compound & symmetry & system & method & remark & result & observed \\
\hline
Al₃PAs₂ & No. 119 & (100) surface, film thickness 9.9 Å & DFT-LDA & - & VBM depth below vacuum 5.6 eV & - \\
MgHgSeTe & R3m & - & DFT (PBE) & - & computed band gap Eg 0.2 eV & - \\
AgCuBr₂ & No. 156 & - & DFT (PBE) & - & electron band mass 0.14 mₑ & - \\
ThIr₂ & No. 227 & - & r2SCAN meta-GGA & - & electronic density of states near the Fermi level (within about 0.4 eV) 0.791 states/eV per atom & - \\
aluminium tantalate & No. 13 & (001) surface, film thickness 7.3 Å & DFT (PBEsol) & - & VBM depth below vacuum 6.7 eV & - \\
wurtzite indium(III) nitride & - & nitrogen-site carbon (C_N), 1 in every 18 substituted & r2SCAN meta-GGA & - & substitution energy E_sub 3.3 eV & - \\
MgSn₂O₃ & No. 11 & (010) surface, film thickness 6.0 Å & DFT (PBE) & - & average nearest-neighbor distance 2.065 Å; slab thickness d between the centres of the outermost atoms 4.273 Å; shortest interatomic contact 1.960 Å & - \\
GeC₃Si₁₂ & No. 146 & - & DFT (PBE) & - & crystal density 3.101 g/cc; average nearest-neighbor distance 1.996 Å; a 8.577 Å; cell length c 11.24 Å; mean separation ⟨d⟩ between germanium and its 4 closest neighbors 2.263 Å; mean separation ⟨d⟩ between carbon and its 4 closest neighbors 1.915 Å & - \\
Mn₂CoCuSb₂ & No. 115 & - & DFT (PBEsol) & - & a 4.122 Å; cell length c 5.922 Å; crystal density 7.853 g/cc; average nearest-neighbor distance 2.514 Å; mean separation ⟨d⟩ between cobalt and its 8 closest neighbors 2.502 Å & - \\
Sc₆YGa₃N₁₀ & No. 38 & - & DFT (PBEsol) & - & ΔEf -1.4 eV/atom & - \\
Zr₂NbN₃ & No. 164 & (101̄0) surface, film thickness 5.5 Å & optB88-vdW & - & electronic density of states near the Fermi level (within about 0.2 eV) 0.677 states/eV per atom & - \\
AuAgIn & No. 216 & - & PET-OMat-S (machine-learned potential) & without LO-TO splitting & highest optical phonon frequency at Γ 123 cm⁻¹ & - \\
InGa₄As₅ & No. 82 & (100) surface, film thickness 4.6 Å & r2SCAN meta-GGA & doubtful: it includes the strain energy of another functional's geometry & surface energy σ 1.1 J m-2 & - \\
marcasite-type RuSb2 & Pnnm & (010) surface, 6.7 Å film & r2SCAN meta-GGA & doubtful: it includes the strain energy of another functional's geometry & surface energy σ 1.1 J m-2 & - \\
InAlP2 & P3m1 & Pb substituting for In, 11.1% Pb & DFT (PBEsol) & - & a 4.010 Å; cell length c 6.620 Å; mean dopant–neighbour distance over the 4 closest atoms 2.655 Å; change in average atomic volume 1.072 % & - \\
LiSe & P63/mmc & - & GW (G0W0 from PBE) & - & computed band gap Eg 1.0 eV & - \\
TlBiTe2 & - & (11-20) film, about 11 Å thick, with Lu for the outermost Bi & HSEsol & - & VBM depth below vacuum 4.8 eV & - \\
CsK₃Li₂La₂Cl₁₂ & No. 115 & - & DFT (PBE) & - & ΔEf -2.1 eV/atom & - \\
Zn₂SeTe & No. 156 & (112̄0) surface, film thickness 8.3 Å & HSE06 hybrid DFT & - & EA 3.1 eV & - \\
B1 zirconium monocarbide & - & (001) surface, film thickness 9.4 Å & RPBE & doubtful: it includes the strain energy of another functional's geometry & surface energy σ 1.4 J m-2 & ZrC (Fm-3m): mean surface energy = 0.9 J/m² \\
CoNiSi₄ & - & thin (112̄0)-oriented layer, ~9 Å slab cut parallel to {110} of the cubic parent structure, with Ru occupying the outermost Co sites & DFT (PBE) & - & electron work function 4.8 eV & - \\
ferrous iodide & No. 164 & 2D form, 1 ML & rVV10 & - & magnetic moment per atom 1.3 μ_B/atom & - \\
Li2TaNbO6 & R3 & - & DFT (PBE) & - & mean atomic volume 11 Å³/atom & - \\
NiAs-type CrSb & P63/mmc & (11-20) surface, 7.9 Å film & DFT (PBEsol) & - & electronic density of states near the Fermi level (within about 0.2 eV) 0.613 states/eV per atom; spin polarization near the Fermi level 50.07 %; maximum atom-resolved spin moment 3.242 μB & - \\
Be₁₀HfZr & No. 191 & - & r2SCAN meta-GGA & - & bulk elastic modulus 132 GPa & - \\
tetragonal strontium hafnate & - & (100) surface, film thickness 8.7 Å & DFT (PBE) & - & VBM depth below vacuum 5.9 eV & - \\
Li₄RhH₄ & No. 87 & (001) surface, film thickness 4.0 Å & revPBE & doubtful: it includes the strain energy of another functional's geometry & surface energy σ 0.6 J m-2 & - \\
TaNbAsP & No. 44 & (010) surface, film thickness 8.5 Å & DFT (PBEsol) & - & average nearest-neighbor distance 2.510 Å; slab thickness d between the centres of the outermost atoms 7.054 Å; shortest interatomic contact 2.459 Å & - \\
lonsdaleite (carbon) & No. 194 & - & WC & - & single-crystal elastic constant C44 442.2 GPa; isotropic Poisson ratio (VRH) 0.073; longitudinal sound speed in the polycrystalline material 17.94 km/s; polycrystalline shear wave velocity 12.18 km/s; θD^el 2204 K & C (cubic, Fd-3m): transverse speed of sound = 12.304 km/s (0 K); C (diamond, Fd-3m): Poisson's ratio = 0.07 (indenter), longitudinal speed of sound = 18200 m/s (natural diamond), Debye temperature = 1850 K \\
GeSi2N4 & P21/m & (010) surface, 4.4 Å film & DFT (PBEsol) & - & VBM depth below vacuum 6.0 eV & - \\
Ag2InGaSe4 & I-4 & - & SevenNet-0 (machine-learned potential) & - & mean atomic volume 27 Å³/atom & - \\
monoclinic InSe & C2/m & sheet, 1 layer & HSE06@PBE & - & computed lowest direct bandgap 2.677 eV & bulk InSe (rhombohedral, R3m): smallest direct gap = 1.35 eV \\